Simulation summary

Q: What does r2SCAN give for TbCoC2 (space group Amm2)?
A: The mean Bader basin volume V_Bader of Tb is 14.7 Å3, the mean Bader basin volume V_Bader of Co is 12.3 Å3 and the mean Bader basin volume V_Bader of C is 10.5 Å3.

Q: What does r2SCAN+rVV10 give for Ba5 Pd1 Se4 (space group I4/mmm, no. 139)?
A: The mean Bader basin volume V_Bader of Ba is 28.6 Å3, the mean Bader basin volume V_Bader of Pd is 41.3 Å3 and the mean Bader basin volume V_Bader of Se is 42.9 Å3.

Task: estimate the r2SCAN result for Ir3 La1 P1 (space group I4mm, no. 107).
Answer: mean Bader basin volume V_Bader of La 18.4 Å3, mean Bader basin volume V_Bader of Ir 18.8 Å3 and mean Bader basin volume V_Bader of P 12.5 Å3

Task: estimate the r2SCAN+rVV10 result for Br1 K1 O2 S1 (space group Pmmn, no. 59).
Answer: mean Bader basin volume V_Bader of K 21.0 Å3, mean Bader basin volume V_Bader of S 12.7 Å3, mean Bader basin volume V_Bader of Br 36.0 Å3 and mean Bader basin volume V_Bader of O 19.1 Å3

Q: What does r2SCAN give for Ca1 Ga2 Mg1 Zn2 (space group P-3m1, no. 164)?
A: The mean Bader basin volume V_Bader of Ca is 14.5 Å3, the mean Bader basin volume V_Bader of Mg is 6.4 Å3, the mean Bader basin volume V_Bader of Zn is 21.7 Å3 and the mean Bader basin volume V_Bader of Ga is 25.4 Å3.

Task: estimate the r2SCAN result for Mn1 Pt6 Rh5 (space group Immm, no. 71).
Answer: mean Bader basin volume V_Bader of Mn 9.5 Å3, mean Bader basin volume V_Bader of Rh 13.7 Å3 and mean Bader basin volume V_Bader of Pt 16.1 Å3

Task: estimate the r2SCAN result for Al3 Co4 Ga1 (space group Pmmm, no. 47).
Answer: mean Bader basin volume V_Bader of Co 16.2 Å3, mean Bader basin volume V_Bader of Ga 11.7 Å3 and mean Bader basin volume V_Bader of Al 5.0 Å3

Q: What does r2SCAN give for Ga2 Pd1 Sc2 (space group P4/mbm, no. 127)?
A: The mean Bader basin volume V_Bader of Sc is 11.8 Å3, the mean Bader basin volume V_Bader of Pd is 24.8 Å3 and the mean Bader basin volume V_Bader of Ga is 20.9 Å3.

Q: What does r2SCAN+rVV10 give for P2 S1 Se3 Sn6 (space group C2/m, no. 12)?
A: The mean Bader basin volume V_Bader of Sn is 21.7 Å3, the mean Bader basin volume V_Bader of P is 24.8 Å3, the mean Bader basin volume V_Bader of Se is 28.4 Å3 and the mean Bader basin volume V_Bader of S is 25.6 Å3.

Task: estimate the r2SCAN+rVV10 result for Au1 Bi2 K2 Rb3 (space group R-3m, no. 166).
Answer: mean Bader basin volume V_Bader of Rb 32.5 Å3, mean Bader basin volume V_Bader of K 25.0 Å3, mean Bader basin volume V_Bader of Au 39.7 Å3 and mean Bader basin volume V_Bader of Bi 64.1 Å3

Q: What does r2SCAN+U give for Fe2 Li4 O16 Ti3 V3 (space group P1, no. 1)?
A: The mean Bader basin volume V_Bader of Li is 2.9 Å3, the mean Bader basin volume V_Bader of Fe is 8.1 Å3, the mean Bader basin volume V_Bader of Ti is 6.7 Å3, the mean Bader basin volume V_Bader of V is 7.4 Å3 and the mean Bader basin volume V_Bader of O is 13.3 Å3.

Task: estimate the r2SCAN result for Fe (space group P63/mmc, no. 194).
Answer: mean Bader basin volume V_Bader of Fe 12.2 Å3

Task: estimate the r2SCAN result for Al1 Rh1 Zr1 (space group Pnma, no. 62).
Answer: mean Bader basin volume V_Bader of Zr 14.4 Å3, mean Bader basin volume V_Bader of Rh 28.3 Å3 and mean Bader basin volume V_Bader of Al 8.8 Å3

Q: What does r2SCAN give for La1 O19 Ta7 (space group P-6c2, no. 188)?
A: The mean Bader basin volume V_Bader of La is 18.8 Å3, the mean Bader basin volume V_Bader of Ta is 8.9 Å3 and the mean Bader basin volume V_Bader of O is 13.2 Å3.

Task: estimate the r2SCAN+U result for Cu2 F8 Pa1 (space group Fmm2, no. 42).
Answer: mean Bader basin volume V_Bader of Cu 10.5 Å3, mean Bader basin volume V_Bader of Pa 14.4 Å3 and mean Bader basin volume V_Bader of F 13.3 Å3

Q: What does r2SCAN give for Ca2Ag5Zn5 (space group Pmmm)?
A: The mean Bader basin volume V_Bader of Ca is 14.6 Å3, the mean Bader basin volume V_Bader of Ag is 21.5 Å3 and the mean Bader basin volume V_Bader of Zn is 17.8 Å3.

Task: estimate the r2SCAN result for Ge4 La3 Mg4 (space group Immm, no. 71).
Answer: mean Bader basin volume V_Bader of La 24.3 Å3, mean Bader basin volume V_Bader of Mg 7.6 Å3 and mean Bader basin volume V_Bader of Ge 40.0 Å3

Task: estimate the r2SCAN result for Sc2TeO6 (space group P321).
Answer: mean Bader basin volume V_Bader of Sc 8.6 Å3, mean Bader basin volume V_Bader of Te 8.2 Å3 and mean Bader basin volume V_Bader of O 13.5 Å3

Task: estimate the r2SCAN result for TiNbNi2 (space group P4/mmm).
Answer: mean Bader basin volume V_Bader of Ti 9.2 Å3, mean Bader basin volume V_Bader of Nb 15.4 Å3 and mean Bader basin volume V_Bader of Ni 15.2 Å3

Q: What does r2SCAN give for Mg2NbRh2 (space group Cmmm)?
A: The mean Bader basin volume V_Bader of Mg is 10.6 Å3, the mean Bader basin volume V_Bader of Nb is 13.0 Å3 and the mean Bader basin volume V_Bader of Rh is 26.7 Å3.

Task: estimate the r2SCAN result for Y6AsP3S2 (space group C2/m).
Answer: mean Bader basin volume V_Bader of Y 15.2 Å3, mean Bader basin volume V_Bader of As 32.3 Å3, mean Bader basin volume V_Bader of P 30.4 Å3 and mean Bader basin volume V_Bader of S 28.6 Å3

Task: estimate the r2SCAN result for Ag2 Mo3 O10 (space group C2/m, no. 12).
Answer: mean Bader basin volume V_Bader of Ag 20.8 Å3, mean Bader basin volume V_Bader of Mo 9.3 Å3 and mean Bader basin volume V_Bader of O 15.2 Å3

Q: What does r2SCAN give for Ba3Ag3Au2 (space group Cmcm)?
A: The mean Bader basin volume V_Bader of Ba is 29.6 Å3, the mean Bader basin volume V_Bader of Ag is 31.1 Å3 and the mean Bader basin volume V_Bader of Au is 32.9 Å3.

Q: What does r2SCAN give for Au1 Mg1 Y4 Zn2 (space group R-3m, no. 166)?
A: The mean Bader basin volume V_Bader of Y is 18.2 Å3, the mean Bader basin volume V_Bader of Mg is 15.6 Å3, the mean Bader basin volume V_Bader of Au is 35.0 Å3 and the mean Bader basin volume V_Bader of Zn is 33.5 Å3.